Calculated properties

We ran PBEsol ΔSCF on r²SCAN+rVV10 geometries on a Si atom (in H5Si2; bonded to 3 H and Si) of reacted Si2H6 (split into H5Si2 (on Hf and O) and H (on Hf)) on clean (001) face of HfO2 in the monoclinic phase (coverage = 0.95/nm2) (remark: not checked against measurements; the surface is metastable, as it has a lower form; other products may be lower) and found that its ΔBE(Si 2p3/2) vs. Si bonded to 3 H and Si in Si2H6(g) is -0.58 eV.
We ran RPBE ΔSCF on r²SCAN+rVV10 geometries on a Si atom (bonded to 4 Cl, and to Ta of the surface) of intact adsorbed SiCl4 on bare cubic TaN(100), distorted (coverage 0.65 per nm²) (remark: not checked against measurements; the thin slab distorts; the surface is metastable, as it has a lower form; partly dissociated, with a bond stretched by over 18%; the slab is probably too thin, so it may be 0.4 eV off; at best metastable, as a reacted form is lower) and found that its XPS chemical shift of Si 2p3/2 vs. Si bonded to 4 Cl in SiCl4(g) (adsorbate-free surface work function added) is -4.97 eV.
We ran HSE06 ΔSCF on r²SCAN+rVV10 geometries on a Si atom (in C8H21N2Si; bonded to H and 2 N, and to Si of the surface) of reacted SiH2(NHtBu)2 (split into C8H21N2Si (on Si) and H (on Si)) on clean (100) surface of silicon with p(2×2) ordering of buckled dimers (coverage = 0.42/nm2) (remark: not checked against measurements; other products may be lower) and found that its core-level Si 2p3/2 binding-energy shift (relative to Si bonded to 2 H and 2 N in gaseous SiH2(NHtBu)2) is -0.05 eV.
When a Si atom (bonded to 4 Mo of the surface) of reacted SiI4 (split into Si (on Mo) and 4 × I (on Mo)) on clean Mo(110) (coverage = 0.89/nm2) is calculated with r²SCAN ΔSCF on r²SCAN+rVV10 geometries (remark: not checked against measurements; other products may be lower), the XPS chemical shift of Si 2p3/2 vs. Si bonded to 4 I in SiI4(g) (adsorbate-free surface work function added) is -6.06 eV, the silicon 2p3/2 chemical shift (initial-state part, relative to silicon bonded to 4 I in SiI4 vapour, after adding the work function of the surface without adsorbates) is -3.30 eV and the final-state (FS) term of the Si 2p3/2 CLS (ref. Si bound to 4 I in SiI4 gas, adsorbate-free surface WF added) is -2.76 eV.